Simulation summary

dried non-crystalline SiO2 featuring exposed, strained Si sites and free OH groups at an areal density of 1.4 nm⁻², GeH4 adsorbed, 1.45 nm² supercell; transition-state theory on rev-vdW-DF2//r2SCAN+rVV10 (remark: not checked against measurements; one patch of a glass that a learned potential made; the slab has a lower form); Arrhenius activation energy of molecular desorption (250 °C): 0.17 eV; log10 of the rate constant of molecular desorption in s⁻¹ (150 °C): 12.0; log10 of the rate constant of molecular desorption in s⁻¹ (250 °C): 12.4; log10 of the rate constant of molecular desorption in s⁻¹ (350 °C): 12.6; log10 of the rate constant of molecular desorption in s⁻¹ (450 °C): 12.8